{"compound": "amorphous As17Si5Se78", "method": "r²SCAN+D3", "remark": "a learned potential made the glass", "energy of formation per atom [eV atom⁻¹]": -0.042}
{"compound": "Si₀.₇₇Y₀.₁₄Ta₀.₀₉Ox glass", "method": "DFT-r2SCAN", "remark": "a learned potential made the glass", "energy of formation per atom [eV atom⁻¹]": -3.015}
{"compound": "Te₀.₆₆Ge₀.₃₄ glass", "method": "r²SCAN+D3", "remark": "a learned potential made the glass", "energy of formation per atom [eV atom⁻¹]": 0.052}
{"compound": "Al₀.₄₅Si₀.₃₆La₀.₁₉O₁.₆₈ glass", "method": "DFT-r2SCAN", "remark": "a learned potential made the glass", "energy of formation per atom [eV atom⁻¹]": -3.180}